First-principles data

Formula  Case  Functional  Remark  Segregation energy from the film's middle (negative if favorable) [eV per Be]
freestanding (100)-oriented Hf0.5Zr0.5O2 thin film 6 cation layers thick, cut from the ferroelectric orthorhombic Pca2_1 phase  c-axis polar, Hf and Zr planes alternating, (1×2) cell, no adsorbates, 1 Be substituted for Hf and 1 O vacancy in each 51 Å² cell, dopants in the cation layer just below the surface at the face of lower vacuum level before doping  r²SCAN on r²SCAN+rVV10 geometries  the same calculation in r2SCAN+rVV10 missed its lab check; the doped film is only metastable; the doped film is only metastable with the dopants in the middle; includes a rearrangement of a face with the dopants in the middle  -1.767
a free-standing (110) film of 6 cation layers cut from rutile (P42/mnm) TiO2  2×1 cell, bare, doped with 1 Be for Ti and 1 O vacancy per 38 Å² cell, dopants in the second cation layer  LDA on r²SCAN+rVV10 geometries  the same calculation in r2SCAN+rVV10 missed its lab check  0.259
freestanding (100)-oriented ZrO2 thin film 6 cation layers thick, cut from the ferroelectric orthorhombic Pca2_1 phase  c as the polar axis, adsorbate-free 1×2 supercell of area 51 Å² containing 1 Be_Zr and 1 V_O, dopants in the first cation layer from the surface  LDA on r²SCAN+rVV10 geometries  the same calculation in r2SCAN+rVV10 missed its lab check; the doped film is only metastable with the dopants in the middle; includes a rearrangement of a face with the dopants in the middle  -2.030